Computed values

HSE gives a (001) film of LaBi (about 10 Å thick, with Y for the outermost La) a theoretical bandgap of 0.0 eV. GGA-PBE predicts that the (10-10) surface of 4H-SiC in P63mc (8.0 Å film, hydrogen-capped) has a conduction band minimum below the vacuum level of 2.3 eV. PBE+D3(BJ) gives an atomically thin sheet of molybdenum ditelluride (MoTe2) in No. 11 (thickness of 2 layers) a mean NN distance of 2.732 Å, a thickness excluding van der Waals radii of 10.76 Å and a mean spacing of neighbouring layers of 6.647 Å. PW91 gives neutral germanium on the tin site (Ge_Sn) in Si2GeSn in No. 160 (28-atom host supercell) a theoretical E_LUMO − E_HOMO of 0.000 eV. GGA-PBEsol predicts that Pt2GeSi in No. 31 has a cell parameter a of 3.627 Å, a lattice parameter b of 5.707 Å, a cell length c of 6.015 Å, a density of 13.10 g cm⁻³, a mean NN distance of 2.461 Å and a minimum distance between any two atoms of 2.424 Å. PW91 gives the (100) surface of TiVO4 in P-421m (9.1 Å film) (remark: doubtful: it includes the strain energy of another functional's geometry) a surface energy σ of 0.6 J/m². GGA-PBE predicts that a (11-20) slab of Rb2LiFeF6 in No. 164 (12.1 Å thick film) has a magnetic moment per atom of 0.5 Bohr magnetons per atom. GGA-PBE predicts that the (110) surface of zinc-blende AlP in F-43m (7.7 Å film) has a theoretical bandgap of 1.4 eV. Measurements on bulk AlP (zincblende, F-43m) find a band gap of 2.45 eV (298 K, indirect).